Computed values

TcIBr3 (Cc) by r2SCAN+rVV10 shifted to the HSE06 gap => long-wavelength limit of the optical refractive index n∞ 2.59, electronic contribution to the dielectric constant 6.69, RI at 589 nm 3.41, birefringence Δn at long wavelengths 0.206, birefringence at a wavelength of 589 nm 0.273, direct absorption onset at α = 1 μm⁻¹ 1.86 eV